formula & symmetry & functional & DOS at the Fermi level (SOC included) [per eV per atom] & cohesive energy per atom with spin-orbit coupling (SOC) [eV/atom] \\
\hline
V$_{4}$Rh$_{4}$Pt$_{5}$ & I4/m, tetragonal & DFT (r2SCAN) & 0.74 & 5.49 \\